Computed values

crystal & space group & case & method & remark & result \\
\hline
[AsO2(C3H2O4)(OH)]²⁻ in aqueous solution & - & tetrahedral, singlet, ligand bound by 1 carboxyl O; ligand, in any protonation state: malonate & ωB97M-V/SMD//B3LYP-D4 with no outer waters & - & HOMO energy -9.827 eV; LUMO energy (may be a diffuse state) 0.845 eV; continuum solvation energy -773.7 kJ/mol; dipole moment (about the center of mass) 3.60 D \\
the aqueous cleavage of the Si-Si bond of SiH3-SiH3 (a cluster model of silicon) by water & - & 4 further explicit waters, in pure water, associative path & LC-ωPBE-D3(BJ)/SMD//B3LYP-D4 & this method missed its lab check; the change with temperature is unreliable & log10 of the Eyring rate per bond in s⁻¹ (80 °C, in pure water) -8.8; log10 of the Eyring rate per bond in s⁻¹ (160 °C, in pure water) -6.3 \\
Al(C2H5)3Cl* → Al(C2H5)3* + Cl* on Al/Cu-terminated η2-CuAl(001) (axes b < c < a) & - & - & harmonic transition-state theory on rev-vdW-DF2 & this method missed its lab check on barriers; only an estimate, as no saddle converged & log10 of the forward rate constant in s⁻¹ (200 °C) 5.0; log10 of the forward rate constant in s⁻¹ (300 °C) 6.4; log10 of the forward rate constant in s⁻¹ (400 °C) 7.4; log10 of the backward rate constant in s⁻¹ (300 °C, per site at unit coverages) 4.6 \\
NaCl-type AlN with 16.7% Ca and 16.7% Sn substitution on the cation sublattice & - & fully relaxed, single Al32Ca8Sn8N48 SQS & r²SCAN+rVV10 & - & effective coordination number of N 5.0; mean bond length of N 2.089 Å \\
sinoite (Si2N2O) & - & C-for-N substitution next to O on the N site, charge +1, spin 1/2, about C1 symmetry, nucleus: Si with 1 O at 1.62 Å, 2 N at 1.71 to 1.73 Å and 1 C at 1.82 Å, 1.82 Å from the atom with the most spin & HSE06 hybrid DFT & the isotropic part lacks core polarization & principal ²⁹Si hyperfine value (smallest in size) 33.3 MHz; principal ²⁹Si hyperfine value (middle in size) 35.5 MHz; principal ²⁹Si hyperfine value (largest in size) 37.0 MHz \\
substrate-free HfO2 film with a thickness of 8 cation layers, cut parallel to the (110) plane of the polar Pca21 crystal & - & polar along c, peroxide formed by adding 1 O to each face of the 36 Å² cell & r²SCAN+rVV10 & not checked against measurements & mean cation Bader charge in cation layer 1 (counted from the surface, mean of both faces) 2.62 e; mean cation Bader charge in cation layer 2 (counted from the surface, mean of both faces) 2.65 e; mean cation Bader charge in cation layer 3 (counted from the surface, mean of both faces) 2.66 e; mean cation Bader charge in cation layer 4 (counted from the surface, mean of both faces) 2.66 e \\
amorphous ternary oxide containing indium and gallium in a mole ratio of 1 to 2 & - & In atom (bonded to 6 O; 3.27 Å from the defect) at interstitial H (charge +1; as a hydroxyl; nearest metals Ga at 2.4 Å, Ga at 2.5 Å, In at 2.6 Å, Ga at 2.9 Å and In at 3.3 Å) & r2SCAN meta-GGA & such values missed their lab check, which had only other elements; a learned potential made the glass; includes a lasting rearrangement of the glass & quadrupole coupling C_Q of ¹¹⁵In 195 MHz; field-gradient asymmetry η 0.27 \\
pristine ruthenium (0001) substrate & - & Al atom (bonded to C and 2 Cl, and to 3 Ru of the surface) of intact adsorbed AlMeCl2, surface coverage 0.99 nm⁻² & r²SCAN ΔSCF on r²SCAN+rVV10 geometries & not checked against measurements; at best metastable, as a reacted form is lower & core-level Al 2p3/2 binding-energy shift (relative to Al bonded to C and 2 Cl in gaseous AlMeCl2, after adding the adsorbate-free surface's work function) -3.43 eV; initial-state part of the Al 2p3/2 shift (relative to Al bonded to C and 2 Cl in gaseous AlMeCl2, after adding the adsorbate-free surface's work function) -0.49 eV; final-state (screening) part of the Al 2p3/2 shift (relative to Al bonded to C and 2 Cl in gaseous AlMeCl2, after adding the adsorbate-free surface's work function) -2.94 eV \\
gas-phase reaction [InMe2(OAc)]2 → 2 InMe2(OAc) & - & - & a collision-limit estimate on ωB97M(2)//PBE0-D3(BJ) & not checked against measurements & log10 of an upper bound on the high-pressure rate constant in s⁻¹ (200 °C) 10.1; log10 of an upper bound on the high-pressure rate constant in s⁻¹ (300 °C) 11.8; log10 of an upper bound on the high-pressure rate constant in s⁻¹ (400 °C) 13.0 \\
Cl-covered Pd(111) (1.0 Cl atoms per nm² on the terrace) & - & etch step *PdCl + *Cl → PdCl2(g) (the Pd is an adatom, and takes Cl from the terrace), surface unit cell of 1.05 nm² & rev-vdW-DF2//r²SCAN+rVV10 & not checked against measurements; its electronic state is in doubt & reaction energy (to the adsorbed products, before desorption) -0.29 eV \\
an O vacancy holding one H in amorphous In-Nb oxide (In:Nb = 5:1) & - & - & HSE06 hybrid DFT & a learned potential made the glass; not checked against measurements & standard deviation over sites of the reaction energy per H of filling the vacancy from H2 gas (charge 0 when empty and +1 when filled, Fermi level at the conduction band minimum) 0.37 eV; standard deviation over sites of the reaction energy per H of filling the vacancy from H2 gas (charge +2 when empty and +1 when filled, Fermi level at the conduction band minimum) 0.23 eV \\
wurtzite ZnO & P6_3mc & Ag-for-Zn substitution next to an In-for-Zn substitution, charge +1, spin 1/2, about C1 symmetry, nucleus: O with 3 Zn at 1.97 to 1.98 Å and 1 Ag at 2.19 Å, 2.19 Å from the atom with the most spin & HSE06 hybrid DFT & - & net p spin on the atom (in its PAW sphere) 0.160 electrons \\
4H-SiC & P63mc & P on C's site next to a vacancy of C, on the hexagonal site of C and the hexagonal site of C, net spin 1 μB at charge 0 and 0 μB at charge -1 & r2SCAN meta-GGA & one charge is never the lowest (negative U); such energies were too low in their lab check & vertical emission energy if radiative (electron capture at charge 0) 0.15 eV; vertical photoionization energy (electron release from charge -1) 1.38 eV; vertical emission energy if radiative (hole capture at charge -1) 1.23 eV; vertical photoionization energy (hole release from charge 0) 2.46 eV \\
amorphous 1:1:2 indium-gallium-zinc oxide & - & O atom (bonded to 1 In, 2 Ga and 1 Zn at 1.90 to 2.41 Å), defect-free quenched configuration #8 & r2SCAN meta-GGA & such values missed their lab check; a learned potential made the glass & quadrupole coupling C_Q of ¹⁷O 2.23 MHz; field-gradient asymmetry η 0.79 \\
SiOCH(CH3)2/Ti5Si3(0001) with mixed Si/Ti termination & - & - & rev-vdW-DF2 & this method missed its lab check; the program warned about an electronic state & formation energy (against CH4(g), H2O(g), SiH4(g) and H2(g)) 0.12 eV \\
(101) surface of α-cristobalite SiO2 with 4.9 chlorine atoms per square nanometer & - & etch step (*O)3SiCl + H2O(g) → (*O)2SiCl(OH) + *OH (H2O breaking the Si-O back bond), 1.63 nm² supercell & HSE06-D3(BJ)//r²SCAN+rVV10 & r2SCAN+rVV10 missed its lab check on barriers & activation barrier (from the adsorbed state) 1.37 eV; transition-state energy (relative to the separated reactants) 1.18 eV; reverse barrier 1.19 eV; overall barrier (largest rise from any state to a later one) 1.37 eV \\
polar orthorhombic ZrO2 (space group 29) with cation-site Be at 3.12% and compensating O vacancies on 1.56% of the O sublattice & - & (001)-oriented film at 0% biaxial strain, single Zr31BeO63 special quasirandom structure, lowest unconstrained polarization-switching path found for 32 formula units & DFT (PBEsol) & not checked against measurements & switching barrier 17.1 meV per formula unit \\
InGaZnO4 & P2/m & W on In's site next to Zn on Ga's site, with its cations ordered, on the In site with 6 O neighbours at a mean 2.19 Å, net spin 1 μB at charge +1 and 2 μB at charge 0, in a metastable form at charge +1 & HISS & such values missed their lab check & relaxation energy (charge +1, from the geometry of charge 0) 1.05 eV; Huang Rhys factor (charge +1, from the geometry of charge 0) 22; effective phonon energy (charge +1, along the +1/0 configuration coordinate) 42 meV; relaxation energy (charge 0, from the geometry of charge +1) 1.08 eV; Huang Rhys factor (charge 0, from the geometry of charge +1) 24; effective phonon energy (charge 0, along the +1/0 configuration coordinate) 41 meV \\
amorphous In-Ga oxide (In:Ga = 1:5) & - & O atom (bonded to 3 Ga; 3.40 Å from the defect) at interstitial H (charge -1; as H on metal; nearest metals Ga at 1.7 Å, In at 1.8 Å, Ga at 2.3 Å, In at 2.8 Å and Ga at 3.6 Å) & r2SCAN meta-GGA & not checked against measurements; a learned potential made the glass; usually not the lowest form at this charge; without the cell's charged background, about 0.2 eV higher per unit of positive charge; with the core hole its sign may differ & initial-state O 1s binding-energy shift (relative to its element's mean in the defect-free film) 0.14 eV; initial-state O 1s binding-energy shift (relative to the same atom without the defect) -0.38 eV \\
SiO2 layer on Si0.75Ge0.25(110) strained to match silicon in-plane & - & Si dangling bond (backed by three Si, a centre of the Pb family) near the interface, 0.9 Å into the Si0.75Ge0.25 from interface 1, total charge 0, reaction: Si-H + H′2 → Si-H′ + HH′ & r2SCAN meta-GGA & one path at one site in one model; only H's modes are counted; the same calculation in HSE06 missed its lab check & zero-point correction to the forward barrier (with hydrogen) -0.009 eV; zero-point correction to the forward barrier (with deuterium) -0.006 eV; zero-point correction to the reverse barrier (with hydrogen) -0.022 eV; zero-point correction to the reverse barrier (with deuterium) -0.016 eV; zero-point correction to the reaction energy (with hydrogen) 0.013 eV; zero-point correction to the reaction energy (with deuterium) 0.009 eV \\
the aqueous cleavage of the B-N bond of B(NH2)(OH)-NHB(NH2)2 (a cluster model of boron nitride) by water (helped by H3PO4) & - & 3 further explicit waters, etchant at 1 mol/L, associative path & ωB97M-V/C-PCM//B3LYP-D4 & this method missed its lab check; no saddle was found, so a constrained structure stands in for it & Gibbs energy of the first transition state relative to the separated reactants (B-O forms, 25 °C) 55.5 kJ/mol \\
amorphous ternary oxide containing gallium and zinc in a mole ratio of 2 to 1 & - & Zn atom (bonded to 4 O; 2.32 Å from the defect) at interstitial H (charge +1; as a hydroxyl; nearest metals Zn at 2.3 Å, Ga at 2.4 Å, Ga at 2.9 Å, Zn at 3.0 Å and Ga at 3.1 Å) & HSE06 on r²SCAN geometries & such values missed their lab check; a learned potential made the glass; includes a lasting rearrangement of the glass & quadrupole coupling C_Q of ⁶⁷Zn 10.6 MHz \\
amorphous ternary oxide containing indium and zinc in a mole ratio of 5 to 1 & - & In atom (neighbours O at 2.02, 2.14, 2.21, 2.22, 2.37 and 2.51 Å; nearest metal In at 3.25 Å; 4.41 Å from the defect) at an O vacancy with one H 2.5 Å away (charge 0; as H on metal; the missing O was bonded to 3 In and 1 Zn; the metals nearest to the vacant site are In at 2.0 Å, In at 2.4 Å, In at 2.5 Å, In at 2.5 Å and Zn at 3.7 Å) & r2SCAN meta-GGA & not checked against measurements; a learned potential made the glass; it may ionize in a larger cell; this method's Ga and In couplings were 30 to 70% too small in two measured radicals; the isotropic part lacks core polarization; this form is never the stable one in HSE06 & isotropic ¹¹⁵In hyperfine coupling 67.5 MHz; principal ¹¹⁵In hyperfine value (smallest in size) 65.4 MHz; principal ¹¹⁵In hyperfine value (middle in size) 65.9 MHz; principal ¹¹⁵In hyperfine value (largest in size) 71.2 MHz \\
the aqueous cleavage of the Ge-Ge bond of Ge(OGeH3)3-GeH3 (a cluster model of germanium under its native oxide) by HF2⁻ & - & 3 further explicit waters, etchant at 1 mol/L, associative path & B3LYP-D4/C-PCM & this method missed its lab check; rough, as its top isn't a saddle; ωB97M-V's barriers for Ge and SiGe are far above those from measured etch rates & Gibbs energy rise at 25 °C (between the two points that set ωB97M-V's barrier) 158.5 kJ/mol \\